Calculated properties

r2SCAN meta-GGA run on BaPtAuSn2 [P4/nmm], (103) surface finished: E_vac − E_F = 3.63 eV
r2SCAN meta-GGA run on TbZn2Ga2 [I4/mmm], (103) surface finished: E_vac − E_F = 4.14 eV
r2SCAN meta-GGA run on CaLa8Ir4 [I4/m], (100)-oriented surface finished: E_vac − E_F = 2.81 eV
r2SCAN meta-GGA run on Sc4GeS3 [I4/mmm], (100)-oriented surface finished: E_vac − E_F = 3.22 eV
DFT (PBEsol) run on YZr2N3 [I4/mmm], (110) surface finished: E_vac − E_F = 2.07 eV
r2SCAN meta-GGA run on Nb5Ni4P4 [I4/m], (231)-oriented surface, no spin finished: E_vac − E_F = 4.38 eV
r²SCAN+rVV10 run on V5Ge3 [I4/mcm], (100)-oriented surface finished: E_vac − E_F = 3.60 eV
r2SCAN meta-GGA run on Sr2FeIrO6 [P-1], (111)-oriented surface finished: E_vac − E_F = 3.50 eV
r2SCAN meta-GGA run on BiMoO4 [Pnna], (001)-oriented surface finished: E_vac − E_F = 4.57 eV
r2SCAN meta-GGA run on Co2B (dicobalt boride) [I4/mcm], (312)-oriented surface finished: E_vac − E_F = 4.76 eV
r2SCAN meta-GGA run on Pd4GaSi [Pmc21], (010)-oriented surface finished: E_vac − E_F = 4.52 eV
r2SCAN meta-GGA run on ThCoBC [P4/nmm], (111)-oriented surface, no spin finished: E_vac − E_F = 3.35 eV
r2SCAN meta-GGA run on Sc5Rh2Ga4 [Pbam], (021)-oriented surface finished: E_vac − E_F = 3.52 eV
r2SCAN meta-GGA run on V2Rh5Ge [Pbam], (201)-oriented surface finished: E_vac − E_F = 4.84 eV
r2SCAN meta-GGA run on La2SnTe [I41/amd], (001)-oriented surface finished: E_vac − E_F = 3.56 eV
r2SCAN meta-GGA run on Ti5CuSb3 [P63/mcm], (0001)-oriented surface finished: E_vac − E_F = 3.45 eV
r²SCAN+rVV10 run on Ge5Se7 [C2/m], (101) surface finished: E_vac − E_F = 5.22 eV
r2SCAN meta-GGA run on Fe3GaN [R-3m], (0001) surface finished: E_vac − E_F = 5.17 eV
r2SCAN meta-GGA run on B2 NdCd, (110)-oriented surface finished: E_vac − E_F = 3.32 eV
r2SCAN meta-GGA run on GdPt4In [F-43m], (100) surface finished: E_vac − E_F = 3.63 eV
r2SCAN meta-GGA run on NdPdAs [P63/mmc], (10-13)-oriented surface finished: E_vac − E_F = 2.67 eV
r2SCAN meta-GGA run on La2Pd4Ga3 [Cmce], (011) surface finished: E_vac − E_F = 3.50 eV
r2SCAN meta-GGA run on SrCu9Si2 [I41/amd], (210)-oriented surface finished: E_vac − E_F = 4.02 eV
r²SCAN+rVV10 run on Zr2InC MAX phase, (10-10)-oriented surface finished: E_vac − E_F = 3.79 eV